| formula | system | functional | remark | result |
|---|---|---|---|---|
| isolated neutral Al–Mn diatomic system | most stable electronic state found, E = 0 for the dissociated atoms | scalar-relativistic Hartree-Fock | not checked against measurements | interaction energy (1.6 Å apart) 8.079 eV; interaction energy (1.8 Å apart) 4.427 eV; interaction energy (2 Å apart) 2.443 eV; interaction energy (2.2 Å apart) 1.202 eV |
| aqueous conversion of [SnCl2(H2O)4]²⁺ (octahedral, singlet) to [SnCl2(H2O)5]²⁺ (pentagonal bipyramidal, singlet) | H₂O(l) used to balance the equation | ωB97M-V/SMD//B3LYP-D4 with 12 explicit outer waters and a learned potential's vibrations | not checked against measurements; unsure by about 10 kJ/mol | standard Gibbs energy change at 25 °C 20.0 kJ/mol |
| isolated neutral F–F atom pair | most stable electronic state found, E = 0 for the dissociated atoms | scalar-relativistic PBE0 | not checked against measurements | interaction energy (1.3 Å apart) -1.387 eV |
| WF₆ adsorbed on TiN(111) terminated by a complete O layer on the sites of the next N layer | molecular adsorbate, areal density 1.08 nm⁻² | r2SCAN+rVV10 | an idealized termination | shortest nonbonded distance from adsorbate F to surface Ti 3.40 Å; largest change in W-F bond length on adsorption 0.003 Å |
| one Ir atom on free-standing pristine monolayer 1T-HfS2 | where it lands, in a periodic sheet of 48 atoms | HSE06+rVV10 on r2SCAN+rVV10 geometries | - | highest filled level relative to the vacuum (on the atom's side) -6.19 eV; lowest empty level relative to the vacuum (on the atom's side) -5.13 eV |
| silicon-terminated NiSi₂(111) (C1, CaF2 prototype) carrying one chemisorbed or physisorbed O atom per cell | termination with the outermost layer 0.78 Å above the (Ni) layer beneath it, 151 Å² surface supercell | r2SCAN | not checked against measurements | fraction of reflected electrons that keep their in-plane wavevector 0.97; fraction of electrons reflected into another band 0.24 |
| amorphous In-Ga-Zn oxide (In:Ga:Zn = 4:2:3) | Ga atom (bonded to 5 O at 1.89 to 2.03 Å), defect-free, quenched sample 3 | LAK on r2SCAN geometries | such values missed their lab check; a learned potential made the glass | quadrupole coupling C_Q of ⁷¹Ga 13.4 MHz |
| adsorbate-free β-Si₃N₄(0001) | O atom (bonded to C, and to Si of the surface) of intact adsorbed acetic acid, surface concentration Γ = 0.67 nm⁻² | HSE06 ΔSCF on r2SCAN+rVV10 geometries | its lab check passed, but had no case like this; the surface is metastable, as it has a lower form; at best metastable, as a reacted form is lower | core-level O 1s binding energy (from the vacuum level of the adsorbate-free surface, calibrated to one measured line) 537.30 eV |